Simulation summary

compound & space group & system & functional & remark & result \\
\hline
the gas-phase reaction BiH2I → BiH + HI & - & - & ωB97M(2)//PBE0-D3(BJ) & not checked against measurements; spin-orbit coupling is treated only roughly & reaction enthalpy change, ΔH$_{rxn}$ (298 K) 107.0 kJ/mol \\
gas-phase reaction NbCl3 → NbCl2 + Cl & - & - & RPBE//PBE0-D3(BJ) & not checked against measurements & molar enthalpy of reaction at 298 K 409.7 kJ/mol \\
Cl-loss channel forming Au(PH$_{3}$)⁻ in DEA to gaseous AuCl(PH$_{3}$) & - & - & ωB97M-V//ωB97X-D3(BJ) & not checked against measurements & E$_{th}$ (thermochemical, 0 K) 3.15 eV \\
gas-phase reaction GaMe2(OEt) → GaHMe2 + MeCHO & - & - & ωB97M-V//PBE0-D3(BJ) & not checked against measurements & reaction enthalpy change, ΔH$_{rxn}$ (298 K) 129.6 kJ/mol; reaction Gibbs energy, Δ$_{r}$G, at T = 298 K and p = 1 bar 81 kJ/mol; reaction Gibbs energy, Δ$_{r}$G, at T = 500 K and p = 1 bar 46 kJ/mol; reaction Gibbs energy, Δ$_{r}$G, at T = 700 K and p = 1 bar 12 kJ/mol \\
HfZrO4 & Pc & vacancy of Hf, polar orthorhombic phase, Hf and Zr in alternate (001) planes, charge -1, spin 1/2, about C1 symmetry, nucleus: Hf with 7 O at 2.08 to 2.29 Å, 2.98 Å from the atom with the most spin & PBEsol on HSE06 geometries & the state is in doubt & ∫(ρ↑ − ρ↓) dV over the atom's Voronoi cell 0.009 electrons \\
SiBr$_{2}$Cl* dissociation to SiBr$_{2}$* + Cl* over Si-terminated TiSi(210) (lattice constants b < c < a) & - & - & rev-vdW-DF2 & - & transition-state Cl–Si bond length for the bond being broken 2.85 Å; magnitude of the imaginary vibrational wavenumber at the saddle point, slab kept rigid 103 cm-1; net adsorbate charge at the transition state from Bader analysis -0.87 e; zero-point vibrational energy correction to the forward reaction barrier -0.01 eV \\
the reaction Ru(C6H6)(chd)* + O* → Ru(cyclo[CH2CHCHCHCHCH])(C6H6)* + OH* on Ru(10-15) & - & chd: 1,3-cyclohexadiene & harmonic transition-state theory on RPBE//rev-vdW-DF2 & - & log10 of the site-normalized forward rate constant in s⁻¹ at unit coverages, 200 °C -3.8; log10 of the site-normalized forward rate constant in s⁻¹ at unit coverages, 300 °C -0.8; log10 of the site-normalized forward rate constant in s⁻¹ at unit coverages, 400 °C 1.3; log10 of the reverse rate coefficient in s⁻¹ per surface site at 300 °C, for unit coverages of the reacting species -15.6 \\
ZrO$_{2}$(-111) (monoclinic, clean surface) & - & surface Zr atom (bonded to 6 O, and to N of the adsorbate; 1.2 Å below the adsorbate-free surface's top heavy atom) beside reacted trisilylamine (split into SiH3 (on O) and H6NSi2 (on Zr)), surface coverage 0.75 nm⁻² & PBEsol ΔSCF on r2SCAN+rVV10 geometries & its lab check passed, but had no case like this; other products may be lower; less sure for a transition metal in a compound & Zr 3d5/2 chemical shift referenced to the substrate's own Zr 3d5/2 line -0.28 eV \\
defect complex V_O + 2 F near the heterointerface of an amorphous Al$_{2}$O$_{3}$ film on amorphous InGaZnO$_{4}$ & - & 5.1 angstroms inside the Al$_{2}$O$_{3}$ (amorphous) from interface 1 & HSE06 & one site in one model; not checked against measurements & −ΔE for the capture of 2 free F atoms, with q = 0 before and after capture 11.83 eV \\
4H-silicon carbide & - & Si-site Ni (Ni$_{Si}$), 4H polytype, charge -2, spin 1, on the hexagonal site of Si, about C3v symmetry, nucleus: Si with 4 C at 1.81 to 1.91 Å, 3.05 Å from the atom with the most spin, mean of 3 alike & PBEsol on HSE06 geometries & the isotropic part lacks core polarization & Fermi-contact hyperfine coupling a for silicon-29 -8.11 MHz; b(²⁹Si) (A∥ = a + 2b) -0.81 MHz \\
Al$_{3}$YN$_{4}$ & #8 & Al-site Ru (Ru$_{Al}$), chemically ordered alloy, 2a site, 4 N neighbors, mean bond length 1.95 Å & r2SCAN & - & nearest-neighbor Ru-N distance (charge state 0) 1.96 Å; displacement of Ru from the lattice site in charge state 0 0.12 Å; nearest-neighbor Ru-N distance (charge state -1) 2.06 Å; displacement of Ru from the lattice site in charge state -1 0.27 Å \\
gas-phase dissociative ionization e⁻ + ZnEt2(NCMe) → ZnEt(NCMe)⁺ + C2H5 + 2 e⁻ & - & NCMe: acetonitrile & r2SCAN-D4//ωB97X-D3(BJ) & not checked against measurements & E$_{th}$ (thermochemical, 0 K) 7.41 eV \\